Computed values

## CuC8H16S4I (space group I4)
r2SCAN+rVV10 results
calculated smallest direct band-gap energy E_g,dir: 2.66 eV
calculated electronic band gap E_g with SOC included: 2.60 eV

## Cu2La2P3 (space group C2/m)
DFT (r2SCAN) results
La 5d PDOS per atom integrated over occupied states: 2.1
La 4f PDOS per atom integrated over occupied states: 0.2
DOS-weighted average of E − E_F over occupied La 4f states: -2.00 eV
Cu 3d PDOS per atom integrated over occupied states: 9.7
DOS-weighted average of E − E_F over occupied Cu 3d states: -3.08 eV
P 3p PDOS per atom integrated over occupied states: 3.9